According to GFN1-xTB (tight binding), CSi7 in #156 has a N(E) within ~0.2 eV of E_F of 0.049 states/eV per atom.
According to DFT (PBEsol), Ba3Ti2O7 in #42 (+1% biaxial strain in the (001) plane) (remark: doubtful) has a hole effective mass (harmonic mean over directions) of 1.423 m_0.
At the revPBE level, ordered SnS0.5Te0.5 in #123 shows a calculated energy band gap of 0.00 eV.
At the r2SCAN+rVV10 level, yttrium mononitride in #194 (started as NiAs type) shows a bulk modulus B_0 of 160 GPa.